rev-vdW-DF2 run on SiHOC(CH3)(CHC(CH3)(O)) adsorbed on Sc/Si-terminated ScSi(010) (axes c < a < b) (remark: the program warned about an electronic state) finished: shortest C-Sc distance (adsorbate C, surface Sc) = 2.43 Å, shortest O-Sc distance (adsorbate O, surface Sc) = 2.01 Å, shortest Si-Si bond length at the adsorbate/surface interface = 2.43 Å, shortest Si-Sc distance (adsorbate Si, surface Sc) = 2.76 Å, shortest H-Sc distance (adsorbate H, surface Sc) = 2.07 Å, maximum C-C bond length within the adsorbate = 1.52 Å